Q: What does EAM (force field) give for NiAu2 in C2/m?
A: The frequency of the lowest Γ-point optical mode (negative values denote imaginary frequencies) is 49.91 cm-1.

Q: What does SevenNet-0 (machine-learned potential) give for Hf4MgN2Te in P-6m2?
A: The frequency of the lowest Γ-point optical mode (negative values denote imaginary frequencies) is 36.68 cm-1.

Task: estimate the PBEsol result for nickeline (nickel arsenide) ((0001) biaxial strain, ε = +0.75%).
Answer: frequency of the lowest Γ-point optical mode (negative values denote imaginary frequencies) 108.5 cm-1

Task: estimate the PBEsol result for Gd4PtHg2Ga in Pmmm (-2.25% uniaxial strain along [010]).
Answer: frequency of the lowest Γ-point optical mode (negative values denote imaginary frequencies) 13.64 cm-1

Task: estimate the r²SCAN+D3(BJ) result for C38H40Cl6N6O2S2 in P-1 (0.5 GPa).
Answer: frequency of the lowest Γ-point optical mode (negative values denote imaginary frequencies) 32.77 cm-1

Task: estimate the PET-OMat-S (machine-learned potential) result for WMnAs in P4/nmm (remark: not the ground state).
Answer: frequency of the lowest Γ-point optical mode (negative values denote imaginary frequencies) 78.02 cm-1

Task: estimate the CHGNet 0.3.0+D3(BJ) (machine-learned potential) result for a sheet of K2O (on the lattice of Tl2O).
Answer: frequency of the lowest Γ-point optical mode (negative values denote imaginary frequencies) 89.76 cm-1

Task: estimate the MACE-MPA-0 (machine-learned potential) result for Ag2InO4 in I41/a.
Answer: frequency of the lowest Γ-point optical mode (negative values denote imaginary frequencies) 84.14 cm-1

Q: What does PET-OMAD-S (machine-learned potential) give for V2InN in R3m?
A: The frequency of the lowest Γ-point optical mode (negative values denote imaginary frequencies) is 94.03 cm-1.

Task: estimate the PBEsol result for MnCo2PtNi4 in P4/mmm.
Answer: frequency of the lowest Γ-point optical mode (negative values denote imaginary frequencies) 124.2 cm-1

Task: estimate the optPBE-vdW result for plutonium(III) oxysulfide in P-3m1.
Answer: frequency of the lowest Γ-point optical mode (negative values denote imaginary frequencies) 77.53 cm-1

Q: What does PET-OMAD-S (machine-learned potential) give for Ba2Ag4InGe3 in P-4m2?
A: The frequency of the lowest Γ-point optical mode (negative values denote imaginary frequencies) is 44.19 cm-1.

Task: estimate the PBEsol result for WTa5Ag2 in P-4m2.
Answer: frequency of the lowest Γ-point optical mode (negative values denote imaginary frequencies) 56.12 cm-1

Q: What does LDA give for HgCoS2 in R-3m?
A: The frequency of the lowest Γ-point optical mode (negative values denote imaginary frequencies) is 27.50 cm-1.

Task: estimate the PBEsol result for Ti2FeIr2PdAl2 in P-4m2.
Answer: frequency of the lowest Γ-point optical mode (negative values denote imaginary frequencies) 97.86 cm-1

Q: What does PET-OMat-S (machine-learned potential) give for Hf3Zr3PtSb2 in P-62m?
A: The frequency of the lowest Γ-point optical mode (negative values denote imaginary frequencies) is 80.43 cm-1.

Q: What does PBEsol give for WRu2Ni in P4/mmm?
A: The frequency of the lowest Γ-point optical mode (negative values denote imaginary frequencies) is 122.1 cm-1.

Q: What does PBE0-1/3 give for Mg2AgBr5 in Cmcm?
A: The frequency of the lowest Γ-point optical mode (negative values denote imaginary frequencies) is -37.68 cm-1.

Task: estimate the PBEsol result for WCoNi6 in P4/mmm.
Answer: frequency of the lowest Γ-point optical mode (negative values denote imaginary frequencies) 140.6 cm-1

Task: estimate the SevenNet-l3i5+D3(BJ) (machine-learned potential) result for ScYAl2O6 in P-3m1.
Answer: frequency of the lowest Γ-point optical mode (negative values denote imaginary frequencies) 120.3 cm-1

Q: What does PET-MAD-S 1.6 (machine-learned potential) give for ordered La3In0.75Al0.25 in P4/mmm?
A: The frequency of the lowest Γ-point optical mode (negative values denote imaginary frequencies) is -31.49 cm-1.

Task: estimate the PET-OMat-S (machine-learned potential) result for Ti3Rh6Fe2Ir in C2/m.
Answer: frequency of the lowest Γ-point optical mode (negative values denote imaginary frequencies) 81.12 cm-1

Task: estimate the MACE-MPA-0 (machine-learned potential) result for Al3BiTe2 in I4/mmm.
Answer: frequency of the lowest Γ-point optical mode (negative values denote imaginary frequencies) 27.65 cm-1

Q: What does PBEsol give for Au2SnSb in P4/mmm?
A: The frequency of the lowest Γ-point optical mode (negative values denote imaginary frequencies) is 31.97 cm-1.

Task: estimate the rVV10 result for C2H7ClN4O5 in P21/c (at 6 GPa).
Answer: frequency of the lowest Γ-point optical mode (negative values denote imaginary frequencies) 71.73 cm-1

Q: What does r²SCAN+D3(BJ) give for C6N6O3 in P21/c (4 GPa)?
A: The frequency of the lowest Γ-point optical mode (negative values denote imaginary frequencies) is 25.98 cm-1.

Q: What does PBEsol give for manganese disilicide in P4/mmm?
A: The frequency of the lowest Γ-point optical mode (negative values denote imaginary frequencies) is 211.5 cm-1.

Task: estimate the PBEsol result for MgIn2AlSn2 in Ibam.
Answer: frequency of the lowest Γ-point optical mode (negative values denote imaginary frequencies) 27.25 cm-1

Task: estimate the PBEsol result for CrMo3C2N2 in P3m1.
Answer: frequency of the lowest Γ-point optical mode (negative values denote imaginary frequencies) 138.0 cm-1

Q: What does LDA give for YAlSi2 in P-3m1?
A: The frequency of the lowest Γ-point optical mode (negative values denote imaginary frequencies) is 99.51 cm-1.

Q: What does PET-MAD-S 1.6+D3(BJ) (machine-learned potential) give for ordered GaI0.5Br0.5 in C2/m?
A: The frequency of the lowest Γ-point optical mode (negative values denote imaginary frequencies) is 15.42 cm-1.

Task: estimate the SevenNet-0 (machine-learned potential) result for Ag9Pd in P4/m.
Answer: frequency of the lowest Γ-point optical mode (negative values denote imaginary frequencies) 68.27 cm-1